[rev-vdW-DF2] α-cristobalite SiO2(101) with 4.9 single silanols per nm², band of the bend of OH bonded to Si (mixed with the Si-O stretch of OH bonded to Si; the lower in wavenumber of 2 such; 3 modes per cell) at the reacting site before the step O-MoOCl3* + H → O-MoOCl2* + HCl (earlier: MoOCl4 binds at O-H and loses Cl as HCl), 1.6 nm² cell (remark: not checked against measurements): infrared band strength per cell for out-of-plane polarisation = 92 km/mol